Calculations on a surface Mg atom (bonded to 5 O, and to N of the adsorbate; 0.2 Å above the adsorbate-free surface's top heavy atom; one of 3 alike) beside intact adsorbed Sn(NMe2)4 on bare MgO(100) (coverage 0.71 per nm²) with PBEsol ΔSCF on r2SCAN+rVV10 geometries (remark: its lab check passed, but had no case like this) yield a magnesium 2p3/2 core-electron binding energy shift (ΔCEBE) from the same level in the substrate of 0.33 eV.